Computed values

When monoclinic Sr₃Ir₂Ge₄ (space group C2/m, #12) is calculated with r2SCAN, the elastic constant (C46) is -1.0 GPa.
We ran r2SCAN on monoclinic Sr₂RuGa₂ (space group C2/m, #12) and found that its elastic constant (C11) is 47.0 GPa, its elastic constant (C12) is 28.2 GPa, its elastic constant (C13) is 18.5 GPa, its elastic constant (C22) is 68.7 GPa, its elastic constant (C23) is 34.5 GPa and its elastic constant (C33) is 85.4 GPa.
We ran r2SCAN+U on triclinic Nb₄VO₁₂ (space group P1, #1) and found that its elastic constant (C11) is 169 GPa, its elastic constant (C12) is 56.9 GPa, its elastic constant (C13) is 32.6 GPa, its elastic constant (C22) is 184 GPa, its elastic constant (C23) is 55.2 GPa and its elastic constant (C33) is 194 GPa.
When tetragonal CaAl₂Te₄ (space group P4/nbm, #125) is calculated with r2SCAN+rVV10, the elastic constant (C11) is 40.8 GPa, the elastic constant (C12) is 27.7 GPa, the elastic constant (C13) is 16.6 GPa, the elastic constant (C33) is 86.5 GPa, the elastic constant (C44) is 20.2 GPa and the elastic constant (C66) is 20.1 GPa.
When monoclinic SrPdGe (space group P2₁/c, #14) is calculated with r2SCAN, the elastic constant (C44) is 28.6 GPa, the elastic constant (C55) is 30.8 GPa, the elastic constant (C66) is 22.3 GPa, the elastic constant (C15) is -7.4 GPa, the elastic constant (C25) is 3.6 GPa and the elastic constant (C35) is -10.5 GPa.
When orthorhombic Sr₂CaGa₂Ge₂ (space group Immm, #71) is calculated with r2SCAN, the elastic constant (C44) is 19.7 GPa, the elastic constant (C55) is 32.3 GPa and the elastic constant (C66) is 37.2 GPa.
When tetragonal Y₂Ir₄Ga₃Ge (space group P4̄m2, #115) is calculated with r2SCAN, the elastic constant (C11) is 206 GPa, the elastic constant (C12) is 129 GPa, the elastic constant (C13) is 138 GPa, the elastic constant (C33) is 208 GPa, the elastic constant (C44) is 27.3 GPa and the elastic constant (C66) is 37.8 GPa.
When tetragonal La₂Pd₃ZnSi₄ (space group P4̄m2, #115) is calculated with r2SCAN, the elastic constant (C11) is 204 GPa, the elastic constant (C12) is 62.0 GPa, the elastic constant (C13) is 93.1 GPa, the elastic constant (C33) is 182 GPa, the elastic constant (C44) is 71.6 GPa and the elastic constant (C66) is 41.4 GPa.
When monoclinic C₈H₄Cu₃N₇ (space group C2/c, #15) is calculated with r2SCAN+rVV10, the elastic constant (C11) is 43.3 GPa, the elastic constant (C12) is 35.9 GPa, the elastic constant (C13) is 46.6 GPa, the elastic constant (C22) is 207 GPa, the elastic constant (C23) is 50.4 GPa and the elastic constant (C33) is 107 GPa.
When alluaudite NaMnFe₂(PO₄)₃ is calculated with r2SCAN+U, the elastic constant (C44) is 53.8 GPa, the elastic constant (C55) is 61.0 GPa, the elastic constant (C66) is 36.5 GPa, the elastic constant (C15) is -1.1 GPa, the elastic constant (C25) is -0.4 GPa and the elastic constant (C35) is -19.7 GPa.
We ran r2SCAN on LaPdSiN (space group P4/nmm) and found that its elastic constant (C11) is 180 GPa, its elastic constant (C12) is 99.6 GPa, its elastic constant (C13) is 111 GPa, its elastic constant (C33) is 286 GPa, its elastic constant (C44) is 72.5 GPa and its elastic constant (C66) is 60.5 GPa.
When tetragonal SrCaIr₂N₂ (space group P4̄m2, #115) is calculated with r2SCAN, the elastic constant (C11) is 429 GPa, the elastic constant (C12) is 54.7 GPa, the elastic constant (C13) is 50.8 GPa, the elastic constant (C33) is 123 GPa, the elastic constant (C44) is 34.8 GPa and the elastic constant (C66) is 28.6 GPa.